First-principles data

Compound; Case; Method; Remark; Isotropic ⁶⁷Zn hyperfine coupling [MHz]; Principal ⁶⁷Zn hyperfine value (smallest in size) [MHz]; Principal ⁶⁷Zn hyperfine value (middle in size) [MHz]; Principal ⁶⁷Zn hyperfine value (largest in size) [MHz]
underdense amorphous InGaZnO4 of density 4.75 g/cm³; "Zn atom (neighbours O at 1.88, 1.91 and 1.95 Å; nearest metal Ga at 2.97 Å; 4.56 Å from the defect) at an O vacancy (charge +1; the missing O was bonded to 1 In, 2 Ga and 1 Zn; nearest metals Ga at 1.9 Å, Ga at 2.1 Å, In at 2.3 Å, Zn at 2.5 Å and Ga at 2.9 Å)"; LAK on r2SCAN geometries; "not checked against measurements; a learned potential made the glass; the isotropic part lacks core polarization; this form is never the stable one in HSE06"; 27.0; 26.1; 26.8; 28.2